Computed values

With rev-vdW-DF2, we obtain for As substituting for Si (next to 2 Al, 2 Si and 8 Ti) in Ti4AlSi3 (I4/mmm) (1 in 12) (remark: doubtful: it includes the strain energy of another functional's geometry) a substitution energy of 0.35 eV.
Calculations on Au substituting for Pt (next to 1 Al, 3 P and 4 Ti) in Ti2Pt2AlP (R3m) (1 in 8) with r2SCAN yield a substitution energy of 2.54 eV.
Calculations on a selenium-on-phosphorus substitution (Se(P)) in In2 P1 Te1 (R-3m) (substituted fraction x = 1/7) with LAK (remark: doubtful: it includes the strain energy of another functional's geometry) yield a substitution energy of -0.86 eV.
With SevenNet-0 (machine-learned potential), we obtain for a phosphorus-on-germanium substitution (P(Ge)) in ordered Ge0.125Si0.875 (R3m) (substituted fraction x = 1/4) a substitution energy of -0.19 eV.
With LDA, we obtain for an iodine-on-selenium substitution (I(Se)) (next to 3 Bi) in a sheet of Bi3 Sb1 Se3 Te3 (substituted fraction x = 1/6) (remark: doubtful: it includes the strain energy of another functional's geometry) a substitution energy of -0.10 eV.
Calculations on a tin-on-indium substitution (Sn(In)) in ordered In0.5Ga0.5N (R3m) (substituted fraction x = 1/7) with r2SCAN (remark: doubtful: it includes the strain energy of another functional's geometry) yield a substitution energy of 0.75 eV.
Calculations on a gallium-on-aluminum substitution (Ga(Al)) (next to 1 As and 3 Sb) in Al3 As1 Bi1 Sb1 (P3m1) (substituted fraction x = 1/12) with r2SCAN yield a substitution energy of 0.13 eV.
Calculations on a zinc-on-platinum substitution (Zn(Pt)) in B19 TiPt (substituted fraction x = 1/16) with PBE yield a substitution energy of 1.32 eV.
With PBEsol, we obtain for Bi substituting for Si in TaSiC2 (P63mc) (1 in 8) a substitution energy of 3.60 eV.
With r2SCAN, we obtain for Co substituting for Al in CsAlH4 (Pnma) (1 in 4) (remark: doubtful: it includes the strain energy of another functional's geometry) a substitution energy of 0.87 eV.
Calculations on an arsenic-on-silicon substitution (As(Si)) in C3 Si1 (P3m1) (substituted fraction x = 1/9) with LAK (remark: doubtful: it includes the strain energy of another functional's geometry) yield a substitution energy of 4.38 eV.
With r2SCAN+D4, we obtain for Bi substituting for Si (site 2 of 2) in 4H-SiC (P63mc) (1 in 16) a substitution energy of 6.97 eV.